Calculated properties

At the HSE level, Ti2TaNbCu8 in C2/m (-2% biaxial strain in the (010) plane) shows a cell volume per atom of 13.0 A^3/atom.